[DFT (r2SCAN)] LiIrZn2 (Fm-3m): magnetic moment = 0.0 Bohr magnetons per atom
[DFT (r2SCAN)] LaYW2C3 (Cm): calculated band gap = 0.0 eV
[DFT (r2SCAN)] Cs5Pb6O9 (C2/m): D_calc = 5.91 g/cm³, energy relative to the most stable decomposition products = 89 meV per atom, E_coh per atom = 3.57 eV per atom, density of states at the Fermi level = 0.28 per eV per atom
[DFT (r2SCAN)] Mn2Co3NiGe2 (Pn-3m): formation energy per atom = -0.3 eV per atom
[r²SCAN+rVV10] Cs3As7 (R3): D_calc = 3.93 g/cm³, energy relative to the most stable decomposition products = 63 meV per atom, E_coh per atom = 2.81 eV per atom
[DFT (r2SCAN)] V3O2F4 (P42/mnm): D_calc = 4.29 g/cm³, energy relative to the most stable decomposition products = 6 meV per atom, E_coh per atom = 5.57 eV per atom
[r²SCAN+U] Mn2Mo3O8 (P63mc): formation energy per atom = -2.0 eV per atom
[r²SCAN+rVV10] ordered AgTe2I0.5Br0.5 (C2): D_calc = 5.85 g/cm³, energy relative to the most stable decomposition products = 44 meV per atom, E_coh per atom = 2.56 eV per atom